Simulation summary

DFT (r2SCAN) run on zincblende gallium monoarsenide, iridium interstitial defect, charge state -1 (remark: such values missed their lab check; one k-point can split like atoms by about 0.3 eV) finished: initial-state As 3d BE shift vs. pristine bulk (one atom, 2.5 Å from defect center) = -0.40 eV, ΔE_B(As 3d) relative to the perfect crystal (initial state, mean of 2 atoms 2.6 Å from the defect centre) = -0.34 eV, average initial-state As 3d core-level shift (CLS, binding-energy scale) from pristine bulk for 2 atoms in the shell 3.6 Å from the defect center, lower in value of the shell's 2 environments = -0.30 eV, initial-state As 3d core-level binding energy shift relative to the pristine crystal for an atom 3.6 Å from the defect center (higher value of 2 inequivalent site types at that distance) = -0.20 eV, initial-state As 3d BE shift vs. pristine bulk (one atom, 3.7 Å from defect center) = -0.76 eV, initial-state As 3d BE shift vs. pristine bulk (one atom, 5.8 Å from defect center) = -0.10 eV